Simulation summary

When InGa3Al2P6 (P3m1) is calculated with r2SCAN, the calculated min. direct gap is 1.641 eV. When ZnV<sub>2</sub>O<sub>6</sub> (C2) (+1% uniaxial strain along [001]) is calculated with PBEsol (remark: doubtful), the directionally averaged hole effective mass (harmonic mean) is 2.945 m_0. We ran PBEsol on LiPbAlBi<sub>2</sub> (Pmmm) and found that its atomic volume is 32.3 Å³/atom. When HfCoNiSi<sub>2</sub> (I-4m2) is calculated with PBE (remark: doubtful: it includes the strain energy of another functional's geometry), the E<sub>form</sub> is -0.72 eV atom⁻¹.